First-principles data

Crystal & Space group & Method & Remark & Result \\
\hline
RuPt4 & #87 & LDA & - & volume 14 Å^3/atom \\
Mg6AgSn & #123 & LDA & doubtful & electronic density of states near the Fermi level (within about 0.2 eV) 0.324 states/eV per atom \\